First-principles data

ordered ZnSn₀.₅Si₀.₅As₂ (I4̄2m), (001)-plane biaxial strain: -0.8% / r²SCAN (remark: without LO-TO splitting) / maximum zone-center phonon frequency (no LO-TO splitting): 413 cm^-1
ordered Cu₂HgSi₀.₅Ge₀.₅S₄ (Pm), +1% strain applied along the [100] axis / PBEsol (remark: without LO-TO splitting) / maximum zone-center phonon frequency (no LO-TO splitting): 492 cm^-1